| crystal | space group | theory | electrons per atom (filled shells, Sc 3d) | band centre from the Fermi level (filled shells, Sc 3d) [eV] | electrons per atom (filled shells, Ni 3d) | band centre from the Fermi level (filled shells, Ni 3d) [eV] | electrons per atom (filled shells, Ga 4s) | band centre from the Fermi level (filled shells, Ga 4s) [eV] |
|---|---|---|---|---|---|---|---|---|
| Sc3Ni3Ga | Cmcm | DFT-r2SCAN | 1.9 | -2.06 | 8.9 | -2.31 | 1.3 | -7.25 |